When cubic In1 Pb3 (Pm$\bar{3}$m) is calculated with a calculation of the electrons' pair interaction (RPA screening on LDA's bands, with Morel-Anderson retardation), the Coulomb repulsion μ* for phonons of 25 meV is 0.10.